Simulation summary

AlBN2 in Cm, -0.5% biaxial strain in the (010) plane / DFT (LDA) / V/N: 8.4 Å^3/atom
GaB4As3PSb in P1, -0.8% uniaxial strain along [100] / SG4 / V/N: 15.3 Å^3/atom